DFT results

* Mn at the coincidence boundary between Rh (111) and hexagonal wurtzite AlN (000-1) terminated by N, areal solute density 1/0.75 nm⁻², commensurate 4:3 surface cells, θ = 30°, ε(AlN) = -0.1%, -0.1%: DFT (PBEsol) (remark: the same calculation in r2SCAN missed its lab check; an idealized interface, with no sites tried inside the AlN) solute-induced change in the work of separation per solute atom in the Rice-Wang model, solute on the Rh side after fracture (negative = embrittling) 0.38 eV
* interfacial Cu in coherently matched Ir(111)/Ru(0001), interfacial solute density of one atom per 0.77 nm², 1:1 surface cells in coincidence at 0°, ruthenium layer strained by 0.5% and 0.5%: r2SCAN meta-GGA (remark: this method missed its lab check; an idealized interface, with no sites tried inside the Ru; the conductor would break within itself first) solute-induced change in the work of separation per solute atom in the Rice-Wang model, solute on the Ru side after fracture (negative = embrittling) 0.08 eV, W_sep(segregated) − W_sep(clean), solute on the Ru free surface 0.02 J m⁻²
* Ti replacing Co at the coincident-site interface formed by Si-terminated CoSi2(111) and Si-terminated 3C-SiC(111), areal solute density 1/1.10 nm⁻², commensurate 9:13 surface cells, θ = 13.9°, ε(SiC) = 1.5%, 1.5%: RPBE (remark: the same calculation in r2SCAN missed its lab check; an idealized interface, with no sites tried inside the SiC; may depend strongly on the coverage; includes a transfer of charge that parted faces wouldn't have) free-surface minus interface segregation energy per solute atom (Rice-Wang, negative = embrittling), with the solute on the SiC fracture surface 0.68 eV
* Co substituting for Al at the coincidence interface of Al-terminated θ-CuAl2(001) with two sheets of graphene, solute density one per 1.08 nm², 3:20 coincidence cell, 15° rotation, graphene strained by 3.5% and -0.4%: rev-vdW-DF2 (remark: the same calculation in r2SCAN missed its lab check; an idealized interface, with no sites tried inside the graphene) free-surface minus interface segregation energy per solute atom (Rice-Wang, negative = embrittling), with the solute on the CuAl2 fracture surface -0.08 eV
* Nb at the Σ5 (310)[001] symmetric tilt grain boundary in fcc Cu, one solute atom per 0.81 nm²: RPBE (remark: only its sign in r2SCAN was checked against measurements) effect of solute on work of separation, per solute atom, Rice-Wang (positive = cohesion-enhancing, negative = embrittling), ground-state solute site on either fracture surface 0.57 eV
* Ta substituting for Al at the Σ5 (310)[001] symmetric tilt grain boundary in CsCl-type IrAl, one solute atom per 0.85 nm²: DFT (PBEsol) (remark: not checked against measurements) effect of solute on work of separation, per solute atom, Rice-Wang (positive = cohesion-enhancing, negative = embrittling), ground-state solute site on either fracture surface -0.02 eV
* Si-site Mn at the (101) twin boundary in the C54 phase of TiSi2, A = 0.80 nm² per solute, unit cell set with c > b > a: r2SCAN meta-GGA (remark: not checked against measurements; the host has moments that may be an artifact) ΔW_sep per solute atom (Rice-Wang), as-cleaved solute site, negative for embrittlement -0.60 eV, solute-induced change in work of separation, without solute migration to a more stable surface site -0.12 J m⁻², solute segregation energy to the free surface of TiSi2, substitutional bulk reference, no migration to another surface site after cleavage (negative favours segregation) -1.38 eV
* C substituting for Si at the coincidence interface of tetragonal MoSi2(110) with Ti(0001), one solute atom per 0.71 nm², matched at 4:9 surface cells, rotated by 0.1°, Ti strained by 2.8% and 2.5%: DFT (PBEsol) (remark: the same calculation in r2SCAN missed its lab check; an idealized interface, with no sites tried inside the Ti; a lower structure may exist; a lower, rearranged form isn't counted; the conductor would break within itself first) free-surface minus interface segregation energy per solute atom (Rice-Wang, negative = embrittling), with the solute on the MoSi2 fracture surface 0.72 eV
* C substituting for Si at the coincidence interface of tetragonal MoSi2(110) with O-terminated α-quartz SiO2(0001), one solute atom per 1.59 nm², matched at 9:7 surface cells, rotated by 19°, SiO2 strained by 4.4% and 4%: RPBE (remark: the same calculation in r2SCAN missed its lab check; an idealized interface, with no sites tried inside the SiO2; the partner has distorted; the conductor would break within itself first; the fracture surfaces are metastable; the bare oxygen-rich face may have a lower form) free-surface minus interface segregation energy per solute atom (Rice-Wang, negative = embrittling), with the solute on the MoSi2 fracture surface -1.25 eV
* Cu_Si substitution at the coincidence-site-lattice interface between tetragonal MoSi2(110) and β-Si3N4(0001), areal solute density 1/0.53 nm⁻², commensurate 3:1 surface cells, θ = 29.9°, ε(Si3N4) = 3.1%, 2.8%: RPBE (remark: the same calculation in r2SCAN missed its lab check; an idealized interface, with no sites tried inside the Si3N4; the fracture surfaces are metastable) free-surface minus interface segregation energy per solute atom (Rice-Wang, negative = embrittling), with the solute on the MoSi2 fracture surface -0.95 eV
* Ta substituting for W at the (211) twin boundary in C11b WSi2, one solute atom per 0.85 nm²: DFT (PBEsol) (remark: not checked against measurements) effect of solute on work of separation, per solute atom, Rice-Wang (positive = cohesion-enhancing, negative = embrittling), ground-state solute site on either fracture surface 0.22 eV
* Cr at the Σ19 (116)[1-10] symmetric tilt grain boundary in bcc Mo, area per solute atom of 0.61 nm²: RPBE (remark: only its sign in r2SCAN was checked against measurements) ΔW_sep per solute atom (Rice-Wang), as-cleaved solute site, negative for embrittlement 0.58 eV
* W segregant at the Ta-terminated Ir(111)/WC-type TaN(0001) coincidence interface, areal solute density 1/1.02 nm⁻², commensurate 16:13 surface cells, θ = 13.9°, ε(TaN) = 2.7%, 2.7%: DFT (PBEsol) (remark: the same calculation in r2SCAN missed its lab check; an idealized interface, with no sites tried inside the TaN; the conductor would break within itself first) solute-induced change in the work of separation per solute atom in the Rice-Wang model, solute on the Ir side after fracture (negative = embrittling) -0.34 eV
* Mo substituting for W at the coincidence interface of tetragonal WSi2(110) with Ti-terminated TiN(111), one solute atom per 0.71 nm², matched at 4:9 surface cells, rotated by 0.2°, TiN strained by 1.2% and 0.4%: DFT (PBEsol) (remark: the same calculation in r2SCAN missed its lab check; an idealized interface, with no sites tried inside the TiN; the conductor would break within itself first) free-surface minus interface segregation energy per solute atom (Rice-Wang, negative = embrittling), with the solute on the TiN fracture surface 3.80 eV
* Nb at the Σ13 (31-40)[0001] symmetric tilt grain boundary in hcp Ru, one solute atom per 0.83 nm²: r2SCAN meta-GGA (remark: only its sign was checked against measurements; the host has moments that may be an artifact) ΔW_sep per solute atom (Rice-Wang), as-cleaved solute site, negative for embrittlement 0.42 eV, solute-induced change in work of separation, without solute migration to a more stable surface site 0.08 J m⁻²
* Mg-for-Co substitution at the coincidence-site-lattice interface of CoSi2(111) (Si-terminated) and TaN(0001) (WC-type, N-terminated), areal solute density 1/0.86 nm⁻², commensurate 7:12 surface cells, θ = 10.9°, ε(TaN) = -2.2%, -2.2%: RPBE (remark: the same calculation in r2SCAN missed its lab check; an idealized interface, with no sites tried inside the TaN; may depend strongly on the coverage; a lower structure may exist; the clean interface may be only metastable; the conductor would break within itself first; the fracture surfaces are metastable) free-surface minus interface segregation energy per solute atom (Rice-Wang, negative = embrittling), with the solute on the CoSi2 fracture surface 0.67 eV
* Re at the coincidence interface of Cu(111) with N-terminated WC-type TaN(0001), one solute atom per 0.66 nm², matched at 4:3 surface cells, rotated by 30°, TaN strained by -0.6% and -0.6%: RPBE (remark: the same calculation in r2SCAN missed its lab check; an idealized interface, with no sites tried inside the TaN; the fracture surfaces are metastable) solute-induced change in the work of separation per solute atom in the Rice-Wang model, solute on the Cu side after fracture (negative = embrittling) 1.03 eV
* B at the Σ19 (116)[1-10] symmetric tilt grain boundary in bcc W, area per solute atom of 0.62 nm²: RPBE (remark: only its sign in r2SCAN was checked against measurements) effect of solute on work of separation, per solute atom, Rice-Wang (positive = cohesion-enhancing, negative = embrittling), ground-state solute site on either fracture surface 0.09 eV
* titanium substituting for cobalt at the Σ5 (310)[001] symmetric tilt grain boundary in fluorite CoSi2, area per solute atom of 0.89 nm²: DFT (PBEsol) (remark: not checked against measurements; a lower, rearranged form isn't counted; the fracture surfaces are metastable) effect of solute on work of separation, per solute atom, Rice-Wang (positive = cohesion-enhancing, negative = embrittling), ground-state solute site on either fracture surface -0.85 eV
* Ru substituting for Ni at the (111) twin boundary in MnP-type NiSi, one solute atom per 1.14 nm²: RPBE (remark: not checked against measurements; the cut leaves faces that lie above the crystal's plain ones) ΔW_sep per solute atom (Rice-Wang), as-cleaved solute site, negative for embrittlement 0.87 eV
* interstitial boron at the (113)[1-10] Σ11 symmetric tilt grain boundary of fluorite NiSi2, area per solute atom of 0.72 nm²: r2SCAN meta-GGA (remark: not checked against measurements; may depend strongly on the coverage; the cut leaves faces that lie above the crystal's plain ones) effect of solute on work of separation, per solute atom, Rice-Wang (positive = cohesion-enhancing, negative = embrittling), ground-state solute site on either fracture surface 0.24 eV, segregation-induced change in ideal work of fracture per unit area, solute at its most stable site on either fracture surface 0.05 J m⁻²
* Al at the coincidence boundary between Ru (0001) and 3C-SiC (111) terminated by Si, areal solute density 1/0.76 nm⁻², commensurate 4:3 surface cells, θ = 30°, ε(SiC) = 1.4%, 1.4%: r2SCAN meta-GGA (remark: this method missed its lab check; an idealized interface, with no sites tried inside the SiC; a lower, rearranged form on a fracture surface isn't counted) solute-induced change in the work of separation per solute atom in the Rice-Wang model, solute on the Ru side after fracture (negative = embrittling) -0.45 eV, W_sep(segregated) − W_sep(clean), solute on the Ru free surface -0.09 J m⁻²
* Ru substituting for Al at the coincidence interface of Al-terminated θ-CuAl2(001) with Ti(0001), interfacial solute density of one atom per 1.08 nm², 3:15 surface cells in coincidence at 15°, titanium layer strained by 0.1% and -3.6%: DFT (PBEsol) (remark: the same calculation in r2SCAN missed its lab check; an idealized interface, with no sites tried inside the Ti; the partner has distorted; the interface was relaxed in a higher electronic state; the conductor would break within itself first; the fracture surfaces are metastable) free-surface minus interface segregation energy per solute atom (Rice-Wang, negative = embrittling), with the solute on the CuAl2 fracture surface 0.73 eV
* Ru substituting for Sc at the coincidence interface of Al3Sc(111) with Ru(0001), interfacial solute density of one atom per 0.87 nm², 3:13 surface cells in coincidence at 16.1°, ruthenium layer strained by 2.7% and 2.7%: DFT (PBEsol) (remark: the same calculation in r2SCAN missed its lab check; an idealized interface, with no sites tried inside the Ru; the conductor would break within itself first) solute-induced change in the work of separation per solute atom in the Rice-Wang model, solute on the Ru side after fracture (negative = embrittling) 3.55 eV
* Al at the Rh(111)/TiN(001) coincidence interface, areal solute density 1/1.00 nm⁻², commensurate 16:11 surface cells, θ = 4.3°, ε(TiN) = 2.4%, -0.8%: r2SCAN meta-GGA (remark: this method missed its lab check; an idealized interface, with no sites tried inside the TiN; the host has moments that may be an artifact) free-surface minus interface segregation energy per solute atom (Rice-Wang, negative = embrittling), with the solute on the TiN fracture surface 3.19 eV, change in work of separation per unit area, solute on the TiN fracture surface 0.51 J m⁻²
* C54 TiSi2(001)/bcc Ta(110) coincidence interface with B at a substitutional Si site, solute areal density 1/(1.18 nm²), lattice-matched with 6:15 surface cells at a relative rotation of 10.7°, Ta lattice strained 1.6% and 0.2%, lattice parameters ordered a < b < c: r2SCAN meta-GGA (remark: this method missed its lab check; an idealized interface, with no sites tried inside the Ta; may depend strongly on the coverage; the conductor would break within itself first) free-surface minus interface segregation energy per solute atom (Rice-Wang, negative = embrittling), with the solute on the TiSi2 fracture surface -0.35 eV, change in work of separation per unit area, solute on the TiSi2 fracture surface -0.05 J m⁻²
* molybdenum at the coincidence-lattice interface of iridium (111) with the aluminum-terminated (0001) face of α-phase Al2O3, areal solute density 1/0.77 nm⁻², commensurate 3:1 surface cells, θ = 30°, ε(Al2O3) = -1.1%, -1.1%: r2SCAN meta-GGA (remark: this method missed its lab check; an idealized interface, with no sites tried inside the Al2O3; the cell's two interfaces act on each other across the thin layer) solute-induced change in the work of separation per solute atom in the Rice-Wang model, solute on the Ir side after fracture (negative = embrittling) 0.04 eV, W_sep(segregated) − W_sep(clean), solute on the Ir free surface 0.01 J m⁻²
* Zr at the Ir(111)/TiN(111) coincidence interface with Ti-terminated TiN, areal solute density 1/1.02 nm⁻², commensurate 16:13 surface cells, θ = 13.9°, ε(TiN) = 0.8%, 0.8%: r2SCAN meta-GGA (remark: this method missed its lab check; an idealized interface, with no sites tried inside the TiN; the conductor would break within itself first) free-surface minus interface segregation energy per solute atom (Rice-Wang, negative = embrittling), with the solute on the TiN fracture surface 2.92 eV, change in work of separation per unit area, solute on the TiN fracture surface 0.46 J m⁻²
* Zn at the coincidence interface of Cu(111) with Al-terminated wurtzite AlN(0001), one solute atom per 0.72 nm², matched at 13:9 surface cells, rotated by 13.9°, AlN strained by -2.2% and -2.2%: DFT (PBEsol) (remark: the same calculation in r2SCAN missed its lab check; an idealized interface, with no sites tried inside the AlN; the conductor would break within itself first) solute-induced change in the work of separation per solute atom in the Rice-Wang model, solute on the Cu side after fracture (negative = embrittling) -0.24 eV
* Mn at the coincidence interface of Mo(110) with N-terminated TiN(111), one solute atom per 0.98 nm², matched at 14:13 surface cells, rotated by 0.8°, TiN strained by 0.2% and -2.7%: r2SCAN meta-GGA (remark: this method missed its lab check; an idealized interface, with no sites tried inside the TiN; the fracture surfaces are metastable) solute-induced change in the work of separation per solute atom in the Rice-Wang model, solute on the Mo side after fracture (negative = embrittling) -0.64 eV, W_sep(segregated) − W_sep(clean), solute on the Mo free surface -0.10 J m⁻²
* Ti at the CSL interface of Ru(0001) with two graphene layers, solute density one per 0.82 nm², 13:16 coincidence cell, 13.9° rotation, graphene strained by -1% and -1%: r²SCAN+rVV10 (remark: the same calculation in r2SCAN missed its lab check; an idealized interface, with no sites tried inside the graphene) solute-induced change in the work of separation per solute atom in the Rice-Wang model, solute on the Ru side after fracture (negative = embrittling) 0.47 eV, W_sep(segregated) − W_sep(clean), solute on the Ru free surface 0.09 J m⁻²
* Mg at the Σ13 (510)[001] symmetric tilt grain boundary in fcc Al, area per solute atom of 1.22 nm²: r2SCAN meta-GGA (remark: only its sign was checked against measurements) ΔW_sep per solute atom (Rice-Wang), as-cleaved solute site, negative for embrittlement 0.31 eV, solute-induced change in work of separation, without solute migration to a more stable surface site 0.04 J m⁻²